Simulation summary

## adlayer of WCp on Si-terminated tetragonal WSi2(112), lateral cell area: 1.66 nm²
rev-vdW-DF2 results
electron work function at a surface coverage of 4.2 nm⁻²: 3.68 eV
q_Bader per adsorbate (average, 4.2 nm⁻²): 0.07 e

## NiSi [Pnma], isolated [010] nanowire with a diameter of 1.65 nm, made, 60 atoms per unit cell, composition Ni30Si30
RPBE on rescaled r2SCAN geometries results
remark: this method missed its lab check on elements' work functions; partly reconstructed from the ideal cut
electron work function: 4.47 eV

## an adlayer of acac on Ni(111), 1.32 nm² cell, acac: acetylacetonate
rev-vdW-DF2 results
electron work function at a surface coverage of 3.0 nm⁻²: 3.58 eV
q_Bader per adsorbate (average, 3.0 nm⁻²): -0.82 e
electron work function at a surface coverage of 3.8 nm⁻²: 3.55 eV
q_Bader per adsorbate (average, 3.8 nm⁻²): -0.71 e
electron work function at a surface coverage of 4.5 nm⁻²: 3.83 eV
q_Bader per adsorbate (average, 4.5 nm⁻²): -0.63 e

## coherent epitaxial Re film on Nb(110), θ = 1 ML
r2SCAN+rVV10 results
work function, φ: 4.64 eV
closest film–substrate contact to Nb, first film layer: 2.59 Å
first-layer Bader charge per atom: -0.50 e
absolute Hirshfeld spin moment per atom of the top layer: 0.00 μ_B
top-layer d-band centroid relative to the Fermi energy: -0.56 eV